Formula & Space group & Case & Functional & Remark & Result \\
\hline
baddeleyite-type HfO$_{2}$ & - & C-for-O substitution next to a Ti-for-Hf substitution (CO–TiHf), charge +1, spin 1/2, on the O site with 3 Hf at a mean 2.08 Å, about C1 symmetry, nucleus: Ti with 1 C at 1.96 Å and 6 O at 1.99 to 2.23 Å, part of the defect, 1.96 Å from the atom with the most spin & hybrid DFT (HSE06) & transition-metal guests' couplings missed their lab check; this charge is never the stable one; much of the isotropic part may be the PAW potential's error; the orbital term is left out, and may be large & ⁴⁷Ti isotropic hyperfine coupling constant 2.34 MHz \\
tetragonal SrTiO3 & I4/mcm & Zn on Ti's site, charge -1, spin 1/2, about C1 symmetry, nucleus: Ti with 6 O at 1.86 to 2.04 Å, 1.96 Å from the atom with the most spin & DD-PBE0 on HSE06 geometries & this charge is never the stable one; some of the distortion may be the host's own & ⁴⁷Ti isotropic hyperfine coupling constant 3.96 MHz; A$_{dip}$(⁴⁷Ti) (A∥ = A$_{iso}$ + 2A_dip) 0.19 MHz; C$_{Q}$(⁴⁷Ti) 21.9 MHz; spin density integrated over the atom's Voronoi cell -0.032 electrons \\